compound, symmetry, case, functional, result
trigonal Si3C, #164, -, HSE06, computed bandgap 0.00 eV
tetragonal SrRhGa, #129, under biaxial strain of -0.75% in the (001) plane, r2SCAN+SOC, average volume per atom 23.8 A^3/atom